Computed values

SevenNet-l3i5 (machine-learned potential) run on HCrO2 (Pm), +2.4% uniaxial strain along [001], other dimensions held (remark: doubtful) finished: E_strain = 3.143 meV atom⁻¹, uniaxial stress (+ tensile, − compressive) = 4.260 GPa
optB88-vdW run on orthorhombic P2Se5 (Fdd2), +2.4% biaxial strain in the (100) plane finished: E_strain = 2.122 meV atom⁻¹, avg. in-plane stress (+ = tension) = 0.447 GPa